Simulation summary

MoSi2 (I4/mmm), dissolved Cr, rich limits set by the pure elements or spontaneous vacancies, ignoring other compounds; r2SCAN (remark: not checked against measurements; may not be converged with the cell's size; this route is in doubt); equilibrium interstitial diffusion activation energy Q in the Mo-rich limit, measured from its lowest-energy site 6.22 eV; equilibrium interstitial diffusion activation energy Q in the Si-rich limit, measured from its lowest-energy site 7.64 eV
ZrSi2 (Cmcm), Ru solute, Δμi ≤ 0 and vacancy E_f ≥ 0 as the only bounds on the rich limits, no limits from other compounds; optB86b-vdW on r2SCAN geometries (remark: not checked against measurements); equilibrium interstitial diffusion activation energy Q in the Zr-rich limit, measured from its lowest-energy site 3.52 eV; equilibrium interstitial diffusion activation energy Q in the Si-rich limit, measured from its lowest-energy site 3.52 eV